DFT results

Calculations on a two-dimensional structure of TiZrTaSe₆ with r2SCAN yield a theoretical energy separation between the highest filled and lowest empty states of 0.000 eV.